Computed values

At the PBEsol level, φ-In2Ag in I4/mcm shows a mean density of states in a window of roughly ±0.4 eV centred on EF of 0.379 states/eV per atom. According to PBEsol, orthorhombic TiZrN2 in Cmmm has a mean density of states in a window of roughly ±0.4 eV centred on EF of 0.390 states/eV per atom.